ZrNb2Mn [P4/mmm], +1.5% uniaxial strain along [110] by r²SCAN => electronic DOS in a window of about ±0.2 eV centered on the Fermi energy 0.906 states/eV per atom, ⟨v_F⟩ 3.736 10⁵ m/s, E(ε) − E(0) 0.387 meV per atom, tension-positive uniaxial stress 0.694 GPa
Ca2Ir3As4 [P4mm], -1.5% uniaxial strain along [001] by MS2 => electronic DOS in a window of about ±0.2 eV centered on the Fermi energy 0.381 states/eV per atom